Relaxed structures from a DFT study of interstitial F next to interstitial F in GaN (P63mc)

They can include metastable forms, forms that only their symmetry keeps from distorting, and reference structures, such as a clean host or a free molecule. Many lattices were held, and may come from another functional. Learned potentials proposed many of the starting structures, and made any amorphous part.

A supercell with the defect (2 F, 36 Ga and 36 N atoms, charge -1, net moment 1 μB), relaxed in r2SCAN:
74
Lattice="-7.9599 2.7574 5.1846 7.9599 -2.7574 5.1846 4.7759 8.2721 5.1846" pbc="T T T"
N -0.064 1.809 1.998
Ga -1.631 0.899 2.621
Ga 1.548 0.909 2.664
N -3.097 3.697 4.392
N 0.011 3.689 4.535
N 6.389 -1.851 4.575
N -1.636 0.917 4.563
N 1.535 0.896 4.634
N 4.841 0.887 4.64
N 3.188 3.748 4.639
Ga 3.186 1.839 5.126
Ga 4.791 -0.959 5.196
Ga -3.217 1.899 5.211
Ga -0.053 1.851 5.172
Ga 6.42 1.851 5.181
Ga -1.591 4.605 5.152
Ga 1.569 4.632 5.192
Ga 4.815 4.621 5.189
Ga 3.201 7.349 5.204
F -4.745 3.215 6.108
N 4.754 -0.953 7.131
N 3.188 1.831 7.098
N -0.033 1.861 7.1
N 6.414 1.867 7.112
N -1.601 4.582 7.117
N 1.569 4.61 7.128
N 4.813 4.605 7.118
N 7.954 4.63 7.132
N -0.014 7.345 7.146
N -3.117 1.784 7.19
N 3.159 7.333 7.155
N 6.3 7.342 7.174
Ga 1.547 0.885 7.617
Ga 4.825 0.91 7.66
Ga 3.198 3.706 7.662
Ga -1.552 0.894 7.814
Ga 7.98 0.921 7.768
Ga 0.004 3.673 7.774
Ga 6.387 3.689 7.778
Ga 9.543 3.739 7.796
Ga -1.609 6.42 7.762
Ga 1.574 6.427 7.802
Ga 4.747 6.421 7.797
Ga 7.95 6.466 7.764
Ga -0.014 9.185 7.794
Ga -3.107 3.605 7.86
N -4.711 4.632 7.902
Ga -4.801 6.533 7.86
N 1.484 0.857 9.503
N 3.246 3.731 9.579
N 0.021 3.68 9.717
N 6.391 3.695 9.73
N 9.552 3.711 9.745
N -1.583 6.437 9.71
N 1.592 6.417 9.749
N 4.753 6.427 9.74
N 7.96 6.442 9.718
N -3.174 9.195 9.73
N -0.002 9.189 9.736
Ga 3.136 1.806 9.926
Ga 4.777 4.586 10.346
Ga 0.048 1.835 10.38
Ga 1.643 4.545 10.387
Ga 7.965 4.616 10.381
Ga 6.353 7.32 10.356
Ga 0.01 7.356 10.365
Ga 3.17 7.356 10.386
Ga -1.578 10.155 10.373
F 1.996 2.548 11.296
N 4.76 4.581 12.308
N 3.204 7.348 12.335
N 6.363 7.295 12.283
N 1.587 4.691 12.366
Ga 4.782 6.422 12.966

A supercell with the defect (2 F, 36 Ga and 36 N atoms, charge -1, net moment 1 μB), relaxed in HSE06:
74
Lattice="-7.9599 2.7574 5.1846 7.9599 -2.7574 5.1846 4.7759 8.2721 5.1846" pbc="T T T"
N -0.062 1.809 1.998
Ga -1.629 0.9 2.619
Ga 1.547 0.908 2.666
N -3.098 3.697 4.392
N 0.011 3.688 4.536
N 6.387 -1.851 4.573
N -1.633 0.917 4.563
N 1.539 0.897 4.635
N 4.838 0.889 4.641
N 3.187 3.744 4.641
Ga 3.186 1.839 5.136
Ga 4.791 -0.957 5.196
Ga -0.051 1.85 5.172
Ga 6.418 1.85 5.181
Ga -3.216 1.898 5.208
Ga -1.591 4.604 5.15
Ga 1.57 4.631 5.192
Ga 4.812 4.62 5.189
Ga 3.2 7.349 5.202
F -4.742 3.219 6.106
N 4.756 -0.953 7.131
N 3.187 1.831 7.105
N -0.032 1.859 7.101
N 6.414 1.865 7.112
N -1.602 4.582 7.118
N 1.569 4.61 7.128
N 4.812 4.605 7.119
N 7.954 4.628 7.133
N -0.014 7.345 7.146
N -3.119 1.787 7.19
N 3.16 7.333 7.154
N 6.302 7.343 7.175
Ga 1.545 0.884 7.621
Ga 4.827 0.909 7.662
Ga 3.198 3.708 7.665
Ga -1.554 0.895 7.811
Ga 7.981 0.921 7.767
Ga 0.004 3.672 7.772
Ga 6.386 3.689 7.777
Ga 9.543 3.736 7.794
Ga -1.609 6.42 7.762
Ga 1.575 6.428 7.799
Ga 4.749 6.422 7.795
Ga 7.951 6.465 7.764
Ga -0.013 9.185 7.792
Ga -3.108 3.606 7.861
N -4.713 4.633 7.897
Ga -4.801 6.534 7.863
N 1.485 0.857 9.506
N 3.246 3.73 9.58
N 0.019 3.68 9.717
N 6.39 3.694 9.73
N 9.551 3.71 9.745
N -1.584 6.437 9.712
N 1.592 6.419 9.748
N 4.755 6.428 9.74
N 7.96 6.441 9.72
N -3.175 9.193 9.73
N -0.002 9.188 9.735
Ga 3.134 1.805 9.923
Ga 4.776 4.586 10.345
Ga 0.047 1.835 10.378
Ga 1.641 4.545 10.385
Ga 7.964 4.615 10.379
Ga 6.353 7.32 10.357
Ga 0.009 7.356 10.364
Ga 3.17 7.356 10.384
Ga -1.578 10.154 10.371
F 1.998 2.55 11.294
N 4.759 4.581 12.309
N 3.203 7.348 12.335
N 6.363 7.296 12.284
N 1.588 4.689 12.367
Ga 4.781 6.422 12.965

A supercell with the defect (2 F, 36 Ga and 36 N atoms, charge -1, net moment 1 μB), relaxed in PBEsol:
74
Lattice="-7.9599 2.7574 5.1846 7.9599 -2.7574 5.1846 4.7759 8.2721 5.1846" pbc="T T T"
N -0.063 1.81 1.994
Ga -1.629 0.9 2.619
Ga 1.549 0.91 2.667
N 3.244 1.873 2.759
N -3.097 3.693 4.388
N 0.01 3.687 4.533
N 6.389 -1.854 4.573
N -1.634 0.915 4.561
N 1.528 0.891 4.639
N 4.85 0.882 4.644
N 3.187 3.757 4.643
Ga 3.186 1.838 5.106
Ga 4.791 -0.963 5.196
Ga -0.054 1.85 5.175
Ga -3.214 1.896 5.209
Ga 6.423 1.851 5.181
Ga -1.592 4.603 5.151
Ga 1.565 4.633 5.192
Ga 4.816 4.622 5.189
Ga 3.2 7.347 5.204
F -4.734 3.23 6.127
N 4.754 -0.955 7.131
N 3.187 1.831 7.089
N -0.033 1.86 7.103
N 6.415 1.867 7.112
N -1.603 4.581 7.116
N 1.566 4.61 7.127
N 4.813 4.605 7.118
N 7.953 4.63 7.132
N -0.015 7.346 7.145
N -3.117 1.783 7.188
N 3.16 7.333 7.153
N 6.301 7.344 7.171
Ga 1.549 0.886 7.617
Ga 4.824 0.91 7.655
Ga 3.197 3.705 7.657
Ga -1.553 0.893 7.814
Ga 7.981 0.921 7.766
Ga 0.002 3.672 7.774
Ga 6.386 3.689 7.778
Ga 9.541 3.739 7.795
Ga -1.609 6.419 7.761
Ga 1.574 6.428 7.8
Ga 4.749 6.421 7.796
Ga 7.95 6.467 7.762
Ga -0.014 9.185 7.795
Ga -3.113 3.608 7.858
Ga -4.802 6.529 7.859
N 1.489 0.86 9.508
N 3.243 3.732 9.576
N 0.023 3.679 9.718
N 6.389 3.693 9.73
N 9.55 3.712 9.744
N -1.583 6.437 9.709
N 1.592 6.421 9.747
N 4.753 6.425 9.739
N 7.958 6.441 9.717
N -3.175 9.195 9.728
N -0.002 9.191 9.737
Ga 3.14 1.808 9.921
Ga 4.775 4.584 10.345
Ga 0.046 1.834 10.378
Ga 1.642 4.549 10.385
Ga 7.962 4.616 10.38
Ga 6.351 7.317 10.359
Ga 0.009 7.358 10.365
Ga 3.17 7.355 10.385
Ga -1.58 10.154 10.371
F 2.01 2.551 11.314
N 4.759 4.58 12.307
N 3.203 7.347 12.334
N 6.362 7.294 12.286
N 1.586 4.692 12.364
Ga 4.78 6.42 12.965

A supercell with the defect (2 F, 36 Ga and 36 N atoms, charge -1, net moment 1 μB), relaxed in RPBE:
74
Lattice="-7.9599 2.7574 5.1846 7.9599 -2.7574 5.1846 4.7759 8.2721 5.1846" pbc="T T T"
N -0.068 1.809 1.996
Ga -1.632 0.896 2.62
Ga 1.546 0.91 2.668
N 3.25 1.876 2.765
N -3.092 3.69 4.383
N 0.011 3.688 4.532
N 6.391 -1.855 4.577
N -1.635 0.913 4.561
N 1.527 0.891 4.643
N 4.851 0.88 4.648
N 3.187 3.758 4.648
Ga 3.187 1.838 5.107
Ga 4.79 -0.966 5.195
Ga -3.21 1.894 5.209
Ga -0.057 1.852 5.172
Ga 6.424 1.853 5.18
Ga -1.592 4.603 5.15
Ga 1.563 4.636 5.191
Ga 4.819 4.622 5.189
Ga 3.201 7.345 5.206
F -4.729 3.229 6.133
N 4.752 -0.959 7.13
N 3.189 1.83 7.091
N -0.033 1.862 7.102
N 6.417 1.869 7.111
N -1.604 4.58 7.113
N 1.563 4.612 7.127
N 4.815 4.604 7.117
N 7.95 4.632 7.131
N -0.017 7.346 7.146
N -3.111 1.776 7.191
N 3.158 7.33 7.155
N 6.295 7.343 7.173
Ga 1.549 0.884 7.609
Ga 4.828 0.907 7.647
Ga 3.196 3.707 7.649
Ga -1.546 0.89 7.817
Ga 7.982 0.922 7.764
Ga 0.002 3.672 7.775
Ga 6.386 3.689 7.781
Ga 9.54 3.747 7.798
Ga -1.611 6.417 7.759
Ga 1.571 6.428 7.801
Ga 4.745 6.418 7.799
Ga 7.948 6.469 7.759
Ga -0.015 9.184 7.798
Ga -3.108 3.602 7.859
Ga -4.805 6.535 7.86
N 1.487 0.859 9.503
N 3.244 3.736 9.57
N 0.024 3.68 9.717
N 6.39 3.693 9.732
N 9.549 3.716 9.746
N -1.583 6.436 9.706
N 1.591 6.422 9.748
N 4.751 6.424 9.741
N 7.958 6.442 9.714
N -3.174 9.194 9.728
N -0.003 9.19 9.739
Ga 3.146 1.811 9.901
Ga 4.775 4.582 10.346
Ga 0.045 1.834 10.38
Ga 1.643 4.554 10.384
Ga 7.962 4.618 10.382
Ga 6.351 7.315 10.357
Ga 0.008 7.357 10.366
Ga 3.17 7.355 10.387
Ga -1.583 10.155 10.372
F 2.012 2.556 11.321
N 4.757 4.577 12.305
N 3.205 7.345 12.335
N 6.362 7.291 12.285
N 1.584 4.702 12.366
Ga 4.781 6.417 12.965
